First-principles data

transition-state theory on rev-vdW-DF2//r2SCAN+rVV10 run on clean (110) surface of tungsten, reaction HfCp(NMe2)3 → C11H22HfN3* + H* (by C-H scission; HfCp(NMe2)3 = (cyclopentadienyl)tris(dimethylamido)hafnium) at a full inhibitor layer of iodoethane (bound by EtI → C2H4* + I* + ½ H2; 2.7 per nm²), 1.48 nm² periodic slab, gas held at 10 Pa (remark: not checked against measurements; a product has no bond to the surface, and might desorb; an unconfirmed saddle; the inhibitors move aside, over an unknown barrier; with estimated vibrations) finished: decadic logarithm of the reverse reaction rate constant, k in s⁻¹, at 250 °C = 9.0